Q: What does HSE06 hybrid DFT give for a Sb(Hf) center in HfZrO4 [No. 4] (ordered phase of the alloy)?
A: The shortest Sb–O bond length, q = +1 is 1.94 Å, the Δr(Sb) from the lattice site, q = +1 is 0.20 Å, the shortest Sb–O bond length, q = -1 is 2.07 Å and the Δr(Sb) from the lattice site, q = -1 is 0.18 Å.